Formula	Symmetry	System	Functional	Remark	Result
Co8TaTi3	P-4m2	Mo dopant on a Ti site (next to 12 Co, 2 Ta and 2 Ti), on 1 of 6 sublattice sites	PBEsol	doubtful	total magnetization of the cell 5.072 μ_B
βII-dilithium manganese silicate	-	Bi dopant on a Mn site, on 1 of 4 sublattice sites	r2SCAN	-	total magnetization of the cell 16 μ_B; largest local spin magnetic moment μ_spin 4.255 μ_B